[PBEsol on r²SCAN geometries] hexagonal molybdenum monocarbide (space group P-6m2, no. 187), vacancy-mediated Ti diffusion, substitutional on the Mo site, paired with V_Mo (remark: not checked against measurements; activation energies built on it missed their lab check): migration barrier (within the (001) plane) = 3.14 eV, upper bound on the migration barrier (in all three dimensions) = 3.42 eV, top of the highest hop in which the guest moves (above the lowest guest-vacancy pair) = 1.84 eV
[PBEsol on r²SCAN geometries] hexagonal vanadium aluminium carbide (space group P6_3/mmc, no. 194), vacancy-mediated Sc diffusion, substitutional on the Al site, paired with V_Al (remark: not checked against measurements; an upper bound; activation energies built on it missed their lab check): migration barrier (within the (001) plane) = 0.88 eV, top of the highest hop in which the guest moves (above the lowest guest-vacancy pair) = 0.68 eV